r2SCAN meta-GGA predicts that Eu3Pd4P4 [Pmmm] has a nearest-neighbour spacing d(P–P) of 2.29 angstrom, a minimum palladium–phosphorus bond distance d_min of 2.38 angstrom, a minimum europium–palladium bond distance d_min of 3.10 angstrom and a minimum europium–phosphorus bond distance d_min of 3.11 angstrom.

r2SCAN meta-GGA gives IrPtB [Fdd2] a minimum iridium–boron bond distance d_min of 2.14 angstrom and a minimum platinum–boron bond distance d_min of 2.28 angstrom.

r2SCAN+rVV10 predicts that C11H6Fe3N2O8S2 [P-1] has a minimum nitrogen–hydrogen bond distance d_min of 1.01 angstrom, a minimum carbon–hydrogen bond distance d_min of 1.08 angstrom, a minimum carbon–oxygen bond distance d_min of 1.14 angstrom, a minimum carbon–nitrogen bond distance d_min of 1.33 angstrom, a minimum iron–carbon bond distance d_min of 1.75 angstrom and a minimum iron–sulfur bond distance d_min of 2.24 angstrom.

r2SCAN meta-GGA gives KCaBO3 [P6_3/mmc] a minimum boron–oxygen bond distance d_min of 1.39 angstrom, a minimum calcium–oxygen bond distance d_min of 2.36 angstrom and a minimum potassium–oxygen bond distance d_min of 2.74 angstrom.

r2SCAN meta-GGA predicts that Sr2RhO5 [Pnma] has a minimum rhodium–oxygen bond distance d_min of 1.85 angstrom and a minimum strontium–oxygen bond distance d_min of 2.47 angstrom.

r2SCAN+rVV10 predicts that RbK2IBr4 [C2/c] has a minimum iodine–bromine bond distance d_min of 2.74 angstrom, a minimum potassium–bromine bond distance d_min of 3.10 angstrom and a minimum rubidium–bromine bond distance d_min of 3.26 angstrom.

r2SCAN meta-GGA gives Zr2TiAu [Ama2] a minimum zirconium–titanium bond distance d_min of 2.67 angstrom, a nearest-neighbour spacing d(Zr–Zr) of 2.70 angstrom and a minimum zirconium–gold bond distance d_min of 2.97 angstrom.

r2SCAN+rVV10 predicts that SrCuThSe4 [P2_1/m] has a minimum copper–selenium bond distance d_min of 2.36 angstrom, a minimum thorium–selenium bond distance d_min of 2.89 angstrom and a minimum strontium–selenium bond distance d_min of 3.06 angstrom.

r2SCAN meta-GGA predicts that HoPS4 [I4_1/acd] has a minimum phosphorus–sulfur bond distance d_min of 2.03 angstrom and a minimum holmium–sulfur bond distance d_min of 2.80 angstrom.

r2SCAN meta-GGA predicts that Sc5Mg [P4/mmm] has a minimum scandium–magnesium bond distance d_min of 3.21 angstrom and a nearest-neighbour spacing d(Sc–Sc) of 3.23 angstrom.

r2SCAN+rVV10 predicts that ordered MgTe0.5S0.5 [R3m] has a minimum magnesium–sulfur bond distance d_min of 2.44 angstrom and a minimum magnesium–tellurium bond distance d_min of 2.71 angstrom.

r2SCAN+U predicts that YCu3Rh4O12 [Im-3] has a minimum copper–oxygen bond distance d_min of 1.95 angstrom, a minimum rhodium–oxygen bond distance d_min of 1.99 angstrom and a minimum yttrium–oxygen bond distance d_min of 2.57 angstrom.

r2SCAN+rVV10 gives Sn4Sb3 [R-3m] a minimum tin–antimony bond distance d_min of 2.96 angstrom.

r2SCAN+U predicts that litidionite (KNaCuSi4O10) has a minimum silicon–oxygen bond distance d_min of 1.58 angstrom, a minimum copper–oxygen bond distance d_min of 1.96 angstrom, a minimum sodium–oxygen bond distance d_min of 2.40 angstrom and a minimum potassium–oxygen bond distance d_min of 2.66 angstrom.

r2SCAN+U gives RbPuO(AsO4) [C2/c] a minimum arsenic–oxygen bond distance d_min of 1.69 angstrom, a minimum plutonium–oxygen bond distance d_min of 2.09 angstrom and a minimum rubidium–oxygen bond distance d_min of 2.73 angstrom.

r2SCAN+U+rVV10 gives TlCuCoCl4 [I-4] a minimum cobalt–chlorine bond distance d_min of 2.30 angstrom, a minimum copper–chlorine bond distance d_min of 2.30 angstrom and a minimum thallium–chlorine bond distance d_min of 3.15 angstrom.

r2SCAN meta-GGA predicts that Ba2Rh5Sb4 [Fmmm] has a minimum rhodium–antimony bond distance d_min of 2.61 angstrom and a minimum barium–antimony bond distance d_min of 3.51 angstrom.

r2SCAN+rVV10 predicts that La3P2Se [P-3m1] has a minimum lanthanum–phosphorus bond distance d_min of 2.94 angstrom and a minimum lanthanum–selenium bond distance d_min of 3.12 angstrom.

r2SCAN meta-GGA gives Gd2USe5 [Pnma] a minimum uranium–selenium bond distance d_min of 2.78 angstrom and a minimum gadolinium–selenium bond distance d_min of 2.95 angstrom.

r2SCAN meta-GGA gives La6Pt2Sn [Immm] a minimum lanthanum–platinum bond distance d_min of 2.87 angstrom and a minimum lanthanum–tin bond distance d_min of 3.28 angstrom.

r2SCAN meta-GGA gives Mg3HfZn4 [I4/mmm] a minimum magnesium–zinc bond distance d_min of 2.78 angstrom and a minimum hafnium–zinc bond distance d_min of 2.82 angstrom.

r2SCAN+rVV10 gives LiC3O3N3H3Cl [R3m] a minimum nitrogen–hydrogen bond distance d_min of 1.03 angstrom, a minimum carbon–oxygen bond distance d_min of 1.22 angstrom, a minimum lithium–oxygen bond distance d_min of 1.91 angstrom and a minimum hydrogen–chlorine bond distance d_min of 2.08 angstrom.

r2SCAN meta-GGA gives Rb2CuAgH4 [Fddd] a minimum copper–hydrogen bond distance d_min of 1.69 angstrom, a minimum silver–hydrogen bond distance d_min of 1.94 angstrom and a minimum rubidium–hydrogen bond distance d_min of 3.10 angstrom.

r2SCAN+rVV10 gives CaBr2·4H2O [P-1] a minimum oxygen–hydrogen bond distance d_min of 0.98 angstrom, a minimum hydrogen–bromine bond distance d_min of 2.26 angstrom and a minimum calcium–oxygen bond distance d_min of 2.35 angstrom.

r2SCAN+rVV10 gives RbNdIn2I6 [R3] a minimum neodymium–iodine bond distance d_min of 3.10 angstrom, a minimum indium–iodine bond distance d_min of 3.39 angstrom and a minimum rubidium–iodine bond distance d_min of 3.54 angstrom.

r2SCAN meta-GGA predicts that YAgCdF6 [P4_2nm] has a minimum yttrium–fluorine bond distance d_min of 2.17 angstrom, a minimum cadmium–fluorine bond distance d_min of 2.21 angstrom and a minimum silver–fluorine bond distance d_min of 2.38 angstrom.

r2SCAN meta-GGA gives ScAuZn [P-62m] a minimum gold–zinc bond distance d_min of 2.65 angstrom and a minimum scandium–gold bond distance d_min of 2.84 angstrom.

r2SCAN meta-GGA predicts that Zr2CoPt9 [P4/mmm] has a minimum cobalt–platinum bond distance d_min of 2.76 angstrom, a nearest-neighbour spacing d(Pt–Pt) of 2.76 angstrom and a minimum zirconium–platinum bond distance d_min of 2.80 angstrom.

r2SCAN meta-GGA gives La2PdCu3 [Pmm2] a nearest-neighbour spacing d(Cu–Cu) of 2.45 angstrom, a minimum palladium–copper bond distance d_min of 2.56 angstrom, a minimum lanthanum–copper bond distance d_min of 3.12 angstrom and a minimum lanthanum–palladium bond distance d_min of 3.14 angstrom.

r2SCAN meta-GGA predicts that Zr2Rh3Al [P6_3/mmc] has a minimum rhodium–aluminum bond distance d_min of 2.51 angstrom and a minimum zirconium–rhodium bond distance d_min of 2.84 angstrom.

r2SCAN meta-GGA gives Sc5Co2Te [I4/mcm] a minimum scandium–cobalt bond distance d_min of 2.66 angstrom and a minimum scandium–tellurium bond distance d_min of 3.04 angstrom.

r2SCAN meta-GGA predicts that CaYCu4 [Immm] has a nearest-neighbour spacing d(Cu–Cu) of 2.41 angstrom, a minimum calcium–copper bond distance d_min of 3.00 angstrom and a minimum yttrium–copper bond distance d_min of 3.01 angstrom.